Task: estimate the rVV10 result for Sn3Se2I2 (space group C2/m) (remark: without LO-TO splitting).
Answer: highest zone-center phonon frequency 143 cm⁻¹

Q: What does HSE06 give for Al5Rh3 (space group P-6m2)?
A: The bulk modulus is 130 GPa.

Q: What does HISS give for TiSc4O4 (space group I4/m) (fixed Sc4TiN4 cell)?
A: The theoretical band gap is 0.0 eV.

Task: estimate the PET-OMAD-S+D3(BJ) (machine-learned potential) result for InNa2KCl6 (space group R-3).
Answer: bulk modulus 23 GPa

Q: What does AM05 give for Zn2Ru4ZrGe (space group P4/mmm)?
A: The theoretical band gap is 0.0 eV.

Q: What does r2SCAN give for half-Heusler CoTiSb ((001)-plane biaxial strain: +1.5%)?
A: The volume is 17 Å³ per atom.

Task: estimate the v2-sregTM result for In3NaP2Te2 (space group P-4m2) (fixed NaIn3P2Se2 cell).
Answer: theoretical band gap 1.1 eV

Q: What does HISS give for B2 CoFe (space group Pm-3m) (+2.4% biaxial strain in the (110) plane)?
A: The theoretical band gap is 0.0 eV.
In the lab, unstrained CoFe (phase not stated) shows a band gap of 0 eV (metallic, no gap).